Calculated properties

| formula | functional | remark | result |
|---|---|---|---|
| I-4 Ni3P (110) deposited on Fm-3m LiH (100) | r2SCAN+rVV10 | this method failed a lab check: work of separation | interface separation energy 1.13 J/m^2 |
| P4/mmm CoPt(100) on Ia-3 Ho2O3(110) | r2SCAN+rVV10 | this method failed a lab check: work of separation | interface separation energy 1.97 J/m^2 |
| Pnna GeAsSe (001) deposited on Fm-3m CsF (110) | r2SCAN+rVV10 | - | interface separation energy 0.19 J/m^2; minimum distance across the interface d_min 3.17 angstrom; interface dipole Δ 0.33 eV |
| bilayer PtI2 | r2SCAN+rVV10 | - | separation work 0.365 J/m^2; interlayer shear stiffness 26.4 GPa/nm; interlayer gap between outermost atomic planes 0.489 angstrom |